First-principles data

Q: What does r2SCAN give for bismuth scandium oxide (BiScO₃) (Pnma) (temp. 300 K)?
A: The phononic part of the thermal conductivity for heat flow along the crystallographic a axis is 2.7 W/(m·K), the lattice thermal conductivity along [010] is 2.7 W/(m·K) and the lattice thermal conductivity along the c axis is 2.8 W/(m·K).

Q: What does r2SCAN+U give for nickel vanadium oxide (NiV₂O₆) (C2/m)?
A: The calculated smallest valence-to-conduction band separation at the same k-point is 2.67 eV.

Q: What does r2SCAN give for cesium chromium selenide (CsCr₅Se₈) (C2/m) (temp. 300 K)?
A: The κ_L ∥ a (within one 100 nm grain) is 1.6 W/(m·K), the phonon thermal conductivity in the b direction inside one 100 nm grain is 4.5 W/(m·K) and the lattice thermal conductivity along the c axis within a single 100 nm grain is 1.2 W/(m·K).

Task: estimate the r2SCAN result for ε-GaTe (P-6m2) (remark: signs depend on the cell's orientation).
Answer: frequency-doubling coefficient d22 -54.5 pm/V

Q: What does HSE06 + spin-orbit coupling give for negative charge carriers (e⁻) in BaSrLaBiO₆ (P1̄)?
A: The (S²σ/τ)_max at T = 300 K subject to abs(S) ≥ 100 μV/K is 6.7 ×10¹⁰ W/(m K² s).

Task: estimate the HSE06 + spin-orbit coupling result for strontium silver tin selenide (SrAg₂SnSe₄) (I222).
Answer: S (undoped, 300 K) -148 uV/K, S (undoped, 600 K) -65 uV/K and S (undoped, 900 K) -23 uV/K

Q: What does r2SCAN and r2SCAN+rVV10 give for TlSbP₂S₆ (P2₁) (remark: signs depend on the cell's orientation)?
A: The Pockels tensor component r22 is -9.85 pm/V, the Pockels tensor component r61 is -5.28 pm/V, the Pockels tensor component r12 is -4.43 pm/V, the Pockels tensor component r52 is 2.83 pm/V, the Pockels tensor component r41 is 2.45 pm/V and the Pockels tensor component r63 is 1.95 pm/V.

Task: estimate the r2SCAN result for barium hafnium zirconium nitride (Ba₂HfZrN₄) (P4mm) (temp. 300 K).
Answer: third- to second-order force ratio F_3/F_2 in percent at classical thermal displacements 14, percentage share of four-phonon interactions in the scattering of heat-conducting phonons 11 and Wigner coherence term as a percentage of total κ_L 3